r²SCAN+rVV10 gives cubic Cs₂NaAmBr₆ in Fm-3m a formation energy relative to the convex hull of 3 meV/atom, a cohesive energy per atom of 3.38 eV atom⁻¹, a crystallographic density Dx of 4.62 g/cm³ and a formation energy with SOC of -1.971 eV atom⁻¹. hybrid DFT (HSE06) predicts that hexagonal SrAl₂P₂ in P6₃/mmc has a computed lowest direct bandgap of 2.04 eV and a computed band-gap energy (incl. SOC) of 0.68 eV.